Calculated properties

ScAlPAs in R3m, No. 160; HSE06; calculated energy gap: 1.57 eV